Simulation summary

With r2SCAN+rVV10//rev-vdW-DF2, we obtain for the reaction Ru(CH2CHCHCH2)(PhEt)(g) + 8 H2(g) → Ru(s) + 4 C2H4(g) + 4 CH4(g) (PhEt: ethylbenzene) (remark: this method missed its lab check, putting depositions too far uphill) an electronic reaction energy ΔEr of -4.14 eV, a Gibbs reaction energy at 200 °C, all gases at 1 bar each of -3.44 eV, a Gibbs reaction energy at 300 °C, all gases at 1 bar each of -3.50 eV and a Gibbs reaction energy at 400 °C, all gases at 1 bar each of -3.54 eV.
With RPBE//rev-vdW-DF2, we obtain for the reaction RhCl(PF3)2(g) + 2 O3(g) → Rh(s) + 2 POF3(g) + 1/2 Cl2(g) + 2 O2(g) (remark: this method missed its lab check, putting depositions too far uphill) an electronic reaction energy ΔEr of -7.11 eV, a Gibbs reaction energy at 200 °C, all gases at 1 bar each of -7.91 eV, a Gibbs reaction energy at 300 °C, all gases at 1 bar each of -8.07 eV and a Gibbs reaction energy at 400 °C, all gases at 1 bar each of -8.23 eV.
With optB88-vdW//rev-vdW-DF2, we obtain for the reaction Mo(C6H6)2(g) + 6 CH3CH2OH(g) → Mo(s) + 6 CH3CHO(g) + 6 C2H4(g) (remark: this method missed its lab check, putting depositions too far uphill) an electronic reaction energy ΔEr of 4.78 eV, a Gibbs reaction energy at 200 °C, all gases at 1 bar each of -0.40 eV, a Gibbs reaction energy at 300 °C, all gases at 1 bar each of -1.32 eV and a Gibbs reaction energy at 400 °C, all gases at 1 bar each of -2.23 eV.